Calculated properties

r²SCAN gives the 12 O atoms (those within 4 Å of the defect) at an O vacancy (charge +2; the missing O was bonded to 2 In, 1 Ga and 1 Zn; nearest metals In at 2.3 Å, Zn at 2.5 Å, In at 3.0 Å, Ga at 3.3 Å and Ga at 3.4 Å) in amorphous InGaZnO<sub>4</sub> quenched at 270 K/ps (remark: not checked against measurements; a learned potential made the glass; includes a lasting rearrangement of the glass; without the cell's charged background, about 0.2 eV higher per unit of positive charge) a site-averaged initial-state O 1s CLBE shift relative to the same sites without the defect of 0.11 eV.
r²SCAN predicts that the 12 non-hydroxyl O atoms (those within 4 Å of the defect) at interstitial H (charge -1; as a hydroxyl; nearest metals In at 2.7 Å, In at 2.8 Å, In at 2.9 Å, Ga at 2.9 Å and Ga at 2.9 Å) in amorphous multicomponent oxide with In, Ga and Zn cations in a mole ratio of 2:1:1 (remark: not checked against measurements; a learned potential made the glass; metals trap two of the electrons, and in HSE06 such forms are almost never as stable as charge +1; includes a lasting rearrangement of the glass; without the cell's charged background, about 0.2 eV higher per unit of positive charge) has a site-averaged initial-state O 1s CLBE shift relative to the same sites without the defect of -0.05 eV.
r²SCAN predicts that the 10 non-hydroxyl O atoms (those within 4 Å of the defect) at interstitial H (charge -1; as a hydroxyl; nearest metals In at 2.4 Å, In at 2.5 Å, In at 2.6 Å, In at 2.9 Å and In at 3.1 Å) in amorphous multicomponent oxide with In, Ga and Zn cations in a mole ratio of 10:1:1 (remark: not checked against measurements; a learned potential made the glass; it may ionize in a larger cell; metals trap two of the electrons, and in HSE06 such forms are almost never as stable as charge +1; without the cell's charged background, about 0.2 eV higher per unit of positive charge) has a site-averaged initial-state O 1s CLBE shift relative to the same sites without the defect of -0.10 eV.
r²SCAN gives the 10 non-hydroxyl O atoms (those within 4 Å of the defect) at interstitial H (charge -1; as a hydroxyl; nearest metals Zn at 2.4 Å, Zn at 2.4 Å, In at 2.7 Å, In at 2.7 Å and Ga at 2.7 Å) in amorphous multicomponent oxide with In, Ga and Zn cations in a mole ratio of 5:1:3 (remark: not checked against measurements; a learned potential made the glass; it may ionize in a larger cell; metals trap two of the electrons, and in HSE06 such forms are almost never as stable as charge +1; without the cell's charged background, about 0.2 eV higher per unit of positive charge) a site-averaged initial-state O 1s CLBE shift relative to the same sites without the defect of 0.10 eV.